Simulation summary

At the r²SCAN level, NiWO4 (010) in P21/c, #14 (4.7-Å-thick slab) shows a magnetic moment of 0.33 μB/atom.
According to PBEsol, Ta3W4Mo2 (10-10) in P-3m1, #164 (7.8-Å-thick slab) has a work function of 4.16 eV.
According to HSE06, the Hf_Mo defect (next to 9 Ge) in TaMo3Ge7Si in Pm, #6 (1 out of 6) has a density of states within about 0.4 eV of the Fermi level of 0.258 states/eV per atom.
According to r²SCAN, ordered Hf0.5Ti0.5N (11-20) in P63/mmc, #194 (7.7-Å-thick slab) has a work function of 3.48 eV.
At the DD-r2SCANH level, the I_Te defect (site 2 of 6) in CsSiTe3 in Cc, #9 (1 out of 24) shows a calculated widest gap near the Fermi level of 1.441 eV, a calculated gap between filled and empty levels of 1.441 eV, a net spin moment of the cell of 1 μB and a largest spin moment on one atom of 0.360 μB.
According to r²SCAN, CsRbAuP in Ama2 (remark: doubtful) has an electron effective mass of 0.47 m_e.
According to r2SCAN+D3(BJ)-ATM, a 2D sheet of MoVS3Se in Pm, #6 (number of layers: 1) has a formation energy of -0.91 eV/atom.
According to HSE06, the V_Si^{0} defect (next to 3 Co and 1 Ni) in HfCoNiSi3 in R3m, #160 (24-atom supercell) has a density of states within about 0.4 eV of the Fermi level of 0.341 states/eV per atom.
At the r2SCAN+SOC level, the (100) surface of LuPtAl in Pnma (10.0 Å film) (remark: doubtful) shows a density of states within about 0.2 eV of the Fermi level of 0.510 states/eV per atom.
At the r²SCAN level, the V_O^{0} defect (next to 4 Sc) in SrSc2O4 in Cmcm, #63 (42-atom cell, μi = μi(pure element)) shows a formation energy of 7.02 eV.
At the HSE06 level, the Te_Ge^{0} defect in PdGeTe in P213, #198 (24-atom supercell) shows a density of states within about 0.4 eV of the Fermi level of 0.269 states/eV per atom.
According to HSE06, the (110) surface of TiNb in Pm-3m (18.2 Å film) (remark: doubtful: it includes the strain energy of another functional's geometry) has a surface energy of 1.86 J/m2.
According to LAK, the Ga_Si^{0} defect (site 2 of 2) in CuGaSi2O6 in R3, #146 (40-atom cell, μi = μi(pure element)) (remark: doubtful: it includes the strain energy of another functional's geometry) has a formation energy of 1.61 eV.
According to PBEsol, the Ge_Nb^{0} defect in Nb2Mn3Ge in R-3m, #166 (24-atom cell, μi = μi(pure element)) has a formation energy of 1.08 eV.
According to r²SCAN, ZrTiAs2Se2 in Imm2, #44 has a lattice constant a of 3.593 Å, a lattice constant b of 5.159 Å, a lattice constant c of 12.56 Å, a density of 6.374 g/cm³, a mean distance to the nearest neighbour of 2.612 Å and a mean distance from Se to its 4 nearest neighbours of 2.724 Å.
According to MACE-MPA-0 (machine-learned potential), Ba4AsSe2 in Cmcm, #63 has a formation energy of -1.51 eV/atom.
According to HSE12s, the In_Cd defect (site 5 of 6) in MgCd6Se3Te4 in R3m, #160 (1 out of 18) has a calculated gap between filled and empty levels of 0.000 eV.
According to HSE06, the (100) surface of Ag3AsSe4 in Pmn21 (8.0 Å film) has a surface energy of 0.16 J/m2.
At the r²SCAN level, the Ru_W defect in hexagonal WSi2 in P6222, #180 (1 out of 9) shows a calculated gap between filled and empty levels of 0.000 eV.
At the PBEsol level, YCu4Al2 (101) in I4/mmm, #139 (7.9-Å-thick slab) shows a work function of 4.79 eV.
According to AM05, the Li_i^{0} defect in Pb5S2Se2Te in Cm, #8 (30-atom cell, μi = μi(pure element)) (remark: doubtful: it includes the strain energy of another functional's geometry) has a formation energy of -0.49 eV.
According to PBEsol, Co4Ni3 (110) in Immm, #71 (4.0-Å-thick slab) has a work function of 5.16 eV.
According to r²SCAN, ZrMnZn4 in F-43m has a density of states within about 0.4 eV of the Fermi level of 0.516 states/eV per atom, a spin polarisation near the Fermi level of -40.33 %, a shear modulus (Hill average) of 62.65 GPa, a Young's modulus (Hill average) of 154.8 GPa, an elastic constant C11 of 177.7 GPa and an elastic constant C12 of 57.55 GPa.
At the PBEsol level, the Cl_O defect (site 1 of 6) in CdHg2SeO6 in P-1, #2 (1 out of 24) shows a substitution energy of 1.56 eV.